ordered CdS0.5Se0.5 (R3m), at 3 GPa / HSE06@PBE / computed direct gap Eg,dir: 1.518 eV
ordered Mg0.5Zn0.5Ga2O4 (F-43m) / DFT (PBE) / C44: 106.4 GPa / Poisson's ratio (Voigt–Reuss–Hill average): 0.300 / longitudinal wave velocity of the polycrystalline aggregate: 6.999 km/s / transverse elastic wave velocity in the polycrystal: 3.739 km/s / θD from the mean sound velocity: 562.3 K
Ta3V8W (R3m), +1.2% biaxial strain in the (0001) plane / DFT (PBE) / DOS near EF (about ±0.4 eV): 0.832 states/eV per atom / energy relative to the unstrained structure: 2.999 meV atom⁻¹ / ⟨σ∥⟩ (tension positive): 2.906 GPa
ordered Sn0.375Si0.625 (P3m1) / GFN1-xTB (tight binding) / K0: 66 GPa
MgScGaSnN4 (Pm), +3.6% biaxial strain in the (100) plane, other dimensions held / DFT (PBEsol) / avg. NN distance rNN: 2.057 Å / shortest N–neighbor distance in the first coordination shell: 1.959 Å / maximum distance from N to its first-shell neighbors: 2.204 Å
ordered PbZnS0.5Se1.5 (Pm) / PET-OMat-S (machine-learned potential) / min. optical phonon freq. at Γ (imag. as negative): 25.63 cm^-1
Pb2HfTaO6 (P4/mmm), +1% biaxial strain in the (001) plane / DFT (PBE) / DOS near EF (about ±0.2 eV): 0.330 states/eV per atom
K4TiSe4 (P-43m) / PET-OMAD-S (machine-learned potential) / volume per atom: 32 Å3/atom
ordered Sc0.5Al0.5N (R-3m), +3.6% biaxial strain in the (10-10) plane, other dimensions held / r2SCAN meta-GGA / computed Eg: 0.9 eV
ZrSnO4 (Cmmm), -3% biaxial strain in the (010) plane, other dimensions held / rigid-ion Morse (force field) (remark: without LO-TO splitting) / highest Γ-point phonon frequency: 992 cm^-1
InNbS4 (I-4) / PBE+D3(BJ) / computed direct gap Eg,dir: 1.230 eV
iron(III) niobate (Cmmm), +2% biaxial strain in the (001) plane / DFT (PBEsol) (remark: not the ground state) / maximum distance from Nb to its first-shell neighbors: 2.002 Å / out-of-plane strain ε⊥ for the (001) orientation: -1.110 %
ordered In0.25Ga0.75Te0.5Se0.5 (P3m1) / PBE+D3 (remark: doubtful: it includes the strain energy of another functional's geometry) / enthalpy of formation: -0.4 eV atom⁻¹
ordered HgS0.5Se0.5 (P3m1), -2% biaxial strain in the (0001) plane / SevenNet-0 (machine-learned potential) / energy relative to the unstrained structure: 4.987 meV atom⁻¹ / ⟨σ∥⟩ (tension positive): -1.383 GPa
Rb4FeBi2 (P63/mmc) / DFT (PBE) / volume per atom: 47 Å3/atom
h-BN (P63/mmc), -0.75% uniaxial strain along [0001] / non-SCC DFTB+LJ (tight binding) / average electron effective mass: 0.57 m0
Na6SnWO8 (P2), +1.2% biaxial strain in the (001) plane / DFT (PBEsol) / volume per atom: 13 Å3/atom
ordered Ba0.5Sr0.5HfO3 (P4/mmm) / rev-vdW-DF2 / average electron effective mass: 0.46 m0
scandium aluminate (Pm-3m) / DFT (PBE) / enthalpy of formation: -2.8 eV atom⁻¹
arsenic triselenide, 2D slab, +1.6% biaxial strain in its plane / HSE06@PBE / computed Eg: 2.3 eV
Li2MnN2O8 (P4bm) / r2SCAN meta-GGA / largest single-site spin moment (m_max): 2.460 μB
α-tungsten trioxide (P4/nmm) / PET-MAD-S 1.6 (machine-learned potential) / isotropic shear modulus μ (Hill approximation): 85.62 GPa / isotropic Young's modulus in the Voigt–Reuss–Hill (VRH) scheme: 215.0 GPa / E − E(Pm-3m): -33.79 meV atom⁻¹
SnSiO4 (Cmmm), -1% biaxial strain in the (010) plane / DFT (PBEsol) / volume per atom: 10 Å3/atom
Na2MoO4 (Fd-3m), +2% biaxial strain in the (001) plane / r2SCAN meta-GGA / εs: 7 [expt.: unstrained Na2MoO4 (α, Fd-3m): static permittivity = 4.1 (ceramic, at 13.394 GHz, sintered at 660 °C)]
CGeSi10 (Cm) / DFT-LDA / DOS near EF (about ±0.4 eV): 0.071 states/eV per atom
Mo (Im-3m) / DFT (PBE) / density ρ: 10.12 g/cm^3 / avg. NN distance rNN: 2.734 Å / lattice parameter along the a axis: 3.157 Å / mean distance d_avg of the 8 nearest atoms from the Mo site: 2.734 Å [expt.: density = 10.24 g/cm³ (bcc, 293 K), a = 3.146 Å (bcc, 298 K)]
RuCuAl4 (P4/mmm) / PET-OMAD-S (machine-learned potential) (remark: without LO-TO splitting) / highest Γ-point phonon frequency: 392 cm^-1
Al4P3Sb (Amm2) / DFT (PBE) / enthalpy of formation: -0.4 eV atom⁻¹
Pt4Au3 (R3m), +3% uniaxial strain along [0001], other dimensions held / PET-OMat-S (machine-learned potential) / energy relative to the unstrained structure: 10.20 meV atom⁻¹ / stress along the uniaxial loading direction (positive for tension): 6.337 GPa
BiScO3 (R3m), at 5 GPa / DFT (PBEsol) (remark: without LO-TO splitting) / highest Γ-point phonon frequency: 644 cm^-1
GeSi2O6 (C2) / PBE+D3(BJ) / computed direct gap Eg,dir: 4.901 eV
Ba3LaBi2 (Immm) / DFT (PBE) / DOS near EF (about ±0.2 eV): 0.959 states/eV per atom